Calculated properties

## La₂SnN₂Se₂ (I4/mmm, no. 139)
PBEsol results
K0: 96 GPa

## Co₅Pd₂Ni₅ intermetallic (C2/m, no. 12)
PET-OMat-S (machine-learned potential) results
K0: 181 GPa